Simulation summary

A complex of a Ge dopant on a Si site and a Cu interstitial in α-quartz O$_2$Si (space group #154) (charge +2, spin 1/2, about C1 symmetry, nucleus: Cu with 4 O at 1.88 to 2.24 Å, part of the defect and with the most spin) was studied in PBEsol on HSE06 geometries (remark: transition-metal guests' couplings missed their lab check; the orbital term is left out, and may be large), where its axial ⁶³Cu hyperfine coupling b (A∥ = a + 2b) equals 215 MHz.

N on O's site next to interstitial Cu in alpha-Al2O3 (space group R-3c) (charge +3, spin 3/2, about C1 symmetry, nucleus: Cu with 5 O at 1.91 to 1.98 Å, 1 N at 1.93 Å and 1 Al at 2.28 Å, part of the defect, 1.93 Å from the atom with the most spin) was studied in r2SCAN on HSE06 geometries (remark: transition-metal guests' couplings missed their lab check; the orbital term is left out, and may be large), where its axial ⁶³Cu hyperfine coupling b (A∥ = a + 2b) equals -10.1 MHz.

Within HSE, a complex of a Ba dopant on a Hf site and a Cu interstitial in monoclinic HfO$_2$ (charge 0, spin 1/2, about C1 symmetry, nucleus: Cu with 4 O at 1.90 to 1.93 Å and 2 Hf at 2.55 to 2.56 Å, part of the defect and with the most spin) (remark: transition-metal guests' couplings missed their lab check; the orbital term is left out, and may be large) is found to have an axial ⁶³Cu hyperfine coupling b (A∥ = a + 2b) of -254 MHz.